Pt8CdBa15O24 (Pm) by DFT (r2SCAN) => computed band gap 0.70 eV